Computed values

formula  space group  case  theory  remark  result
In2AlN3  Imm2  -3.6% uniaxial strain along [001], other dimensions held  SevenNet-l3i5+D3(BJ) (machine-learned potential)  without LO-TO splitting  ω_max(Γ) 712 1/cm
rhombohedral Sn2Li2C3  No. 160  biaxially strained by -0.8% in the (0001) plane  PBEsol  -  mean atomic volume 13.7 A^3/atom